{"formula": "L12 VRh3", "case": "+2.4% biaxial strain in the (111) plane, other dimensions held", "xc": "HSE06", "density of states within about 0.2 eV of the Fermi energy [states/eV per atom]": 0.387, "mean magnitude of the group velocity on the Fermi surface [10⁵ m/s]": 7.104}
{"formula": "Sc5PtAg4", "sg": "P4/mmm", "xc": "PET-OMat-S (machine-learned potential)", "lowest q = 0 optical phonon frequency ν_opt (minus sign if imaginary) [cm⁻¹]": 43.23}
{"formula": "MnPdS2", "sg": "R-3m", "xc": "MVS", "density of states within about 0.2 eV of the Fermi energy [states/eV per atom]": 0.442, "mean magnitude of the group velocity on the Fermi surface [10⁵ m/s]": 3.790, "spin polarization near the Fermi level [%]": 17.93, "largest local spin magnetic moment μ_spin [Bohr magnetons]": 3.153}
{"formula": "CdZn4O5", "sg": "Immm", "case": "+3% uniaxial strain along [010]", "xc": "r²SCAN", "length of lattice vector a [Å]": 3.035, "lattice constant b [Å]": 4.568, "cell length c [Å]": 15.32, "ρ [g cm⁻³]": 7.101, "average nearest-neighbor distance [Å]": 2.111, "min. Cd–1NN distance [Å]": 2.284}
{"formula": "Nb2C", "sg": "P-3m1", "xc": "r²SCAN", "length of lattice vector a [Å]": 3.133, "cell length c [Å]": 4.983, "ρ [g cm⁻³]": 7.753, "average nearest-neighbor distance [Å]": 2.197, "experimental value": "a = 3.128, c = 4.974 Å (Mo2C type, pseudohexagonal), density = 7.85 g/cm³ (Mo2C type, x-ray)"}
{"formula": "C15 ScNi2", "case": "-2% uniaxial strain along [001]", "xc": "r2SCAN+rVV10", "density of states within about 0.2 eV of the Fermi energy [states/eV per atom]": 0.672, "E_strained − E_unstrained [meV/atom]": 2.341, "applied uniaxial stress (σ > 0 for tension) [GPa]": -2.740}
{"formula": "In5SnSb2AsTe", "sg": "P1", "xc": "BEEF-vdW", "cell volume per atom [Å3/atom]": 36.6}
{"formula": "AlB2-type VB2", "case": "-2.4% biaxial strain in the (0001) plane, other dimensions held", "xc": "PBEsol", "density of states within about 0.2 eV of the Fermi energy [states/eV per atom]": 0.385, "mean magnitude of the group velocity on the Fermi surface [10⁵ m/s]": 5.155, "E_strained − E_unstrained [meV/atom]": 24.15, "average in-plane stress (tensile positive) [GPa]": -22.34}
{"formula": "Zr2TiVS8", "sg": "P-3m1", "case": "at 4 GPa", "xc": "LDA", "cell volume per atom [Å3/atom]": 17.4}
{"formula": "YAuAg", "sg": "I4mm", "xc": "MACE-MPA-0 (machine-learned potential)", "remark": "without LO-TO splitting", "highest Γ-point phonon frequency [cm⁻¹]": 153}
{"formula": "Cu4Co3IrTe8", "sg": "R-3m", "xc": "PBEsol", "lowest q = 0 optical phonon frequency ν_opt (minus sign if imaginary) [cm⁻¹]": -57.99}
{"formula": "BaZn2Si", "sg": "P6_3/mmc", "xc": "PET-MAD-S 1.6 (machine-learned potential)", "Hill-averaged shear modulus GH [GPa]": 26.31, "Young's modulus (Voigt–Reuss–Hill average) [GPa]": 67.02, "C11 [GPa]": 84.31, "C12 [GPa]": 40.05, "C13 [GPa]": 32.49, "C33 [GPa]": 69.25}
{"formula": "ZrPdSi", "sg": "P-62m", "xc": "MS0", "computed bandgap energy [eV]": 0.00}
{"formula": "LaZnSi2", "sg": "P2_1/m", "xc": "SevenNet-0 (machine-learned potential)", "remark": "without LO-TO splitting", "highest Γ-point phonon frequency [cm⁻¹]": 332}
{"formula": "COS", "sg": "R3m", "xc": "DD-r2SCANH", "computed lowest direct band-gap energy E_dir [eV]": 8.790}
{"formula": "Cd2HgSnTe4", "sg": "P1", "xc": "SCAN+rVV10", "electron effective mass m* [m0]": 0.15}
{"formula": "PtMnO2", "sg": "R-3m", "xc": "PBEsol", "remark": "doubtful", "formation energy [eV/atom]": -1.21}
{"formula": "Sc4Co2PdZn", "sg": "R-3m", "case": "spins ferromagnetic", "xc": "r²SCAN", "density of states within about 0.4 eV of the Fermi energy [states/eV per atom]": 0.542, "spin polarization near the Fermi level [%]": 8.75, "largest local spin magnetic moment μ_spin [Bohr magnetons]": 1.281}
{"formula": "ZrCoNi6", "sg": "P4/mmm", "xc": "PBEsol", "bulk modulus [GPa]": 205}
{"formula": "Ba3GeS4", "sg": "P4/mmm", "xc": "B3LYP", "photon energy at which the absorption coefficient reaches 10 μm⁻¹ [eV]": 2.645, "reflectance (589 nm) [%]": 22.03, "optical constant n at 589 nm": 2.769, "extinction coefficient at 589 nm": 0.000, "optical constant n at 193 nm": 1.885, "extinction coefficient at 193 nm": 0.769}
{"formula": "monoclinic tetrathiafulvalene (C6H4S4)", "xc": "HSE06+D3(BJ)", "computed lowest direct band-gap energy E_dir [eV]": 2.217}
{"formula": "In3Al3Se2Te4", "sg": "Cm", "case": "-1% biaxial strain in the (001) plane", "xc": "HSE06+D3", "computed lowest direct band-gap energy E_dir [eV]": 1.925, "E_strained − E_unstrained [meV/atom]": 0.984, "average in-plane stress (tensile positive) [GPa]": -0.495}
{"formula": "Nb2WCo5", "sg": "Imm2", "case": "on the lattice of Nb2WMo5", "xc": "HSE06", "computed bandgap energy [eV]": 0.00}
{"formula": "Ba3Si2Ge2", "sg": "Immm", "xc": "HSE06", "formation energy [eV/atom]": -0.52}
{"formula": "Hg2Pt2Ga", "sg": "P4/mbm", "xc": "PET-OMat-S (machine-learned potential)", "remark": "without LO-TO splitting", "highest Γ-point phonon frequency [cm⁻¹]": 211}
{"formula": "bcc Ar", "xc": "r2SCAN+D3(BJ)-ATM", "energy relative to the face-centred cubic (fcc) structure [meV/atom]": 4.80}
{"formula": "CrPt2Ag", "sg": "P4/mmm", "xc": "r²SCAN", "formation energy [eV/atom]": -0.28}
{"formula": "NdCuO3", "sg": "Pm-3m", "xc": "PBEsol+DMFT", "max. long-lived d moment (PM state) [Bohr magnetons]": 0.096, "largest instantaneous d-shell moment m_inst [Bohr magnetons]": 0.945, "quasi-particle mass in units of the bare band mass": 1.292}
{"formula": "SiSb4Se7", "sg": "P-3m1", "case": "on the lattice of SiSb4Te7", "xc": "r²SCAN", "remark": "doubtful: the gap is so narrow that the bands may be crossed or inverted", "computed bandgap energy [eV]": 0.04}
{"formula": "PbCdF4", "sg": "P4/mmm", "case": "at 15 GPa", "xc": "HSE06", "remark": "doubtful", "orientationally averaged effective hole mass (harmonic average) [m0]": 2.097}
{"formula": "Cd4SSeTe2", "sg": "I-42m", "xc": "Stillinger-Weber (force field)", "C44 [GPa]": 30.55, "Hill-averaged Poisson ratio": 0.276, "polycrystalline longitudinal sound velocity [km s⁻¹]": 3.813, "transverse elastic wave velocity in the polycrystal [km s⁻¹]": 2.122, "elastic Debye temperature θD [K]": 226.6}
{"formula": "InAlNAs", "sg": "Pmm2", "xc": "PBEsol", "density of states within about 0.2 eV of the Fermi energy [states/eV per atom]": 0.230, "mean magnitude of the group velocity on the Fermi surface [10⁵ m/s]": 7.301}